DFT results

Formula & Space group & Theory & Mass per unit volume [g/cc] & Cohesive energy of the solid [eV/atom] \\
\hline
ThIF3 & P21/m & r2SCAN+rVV10 & 7.01 & 5.74 \\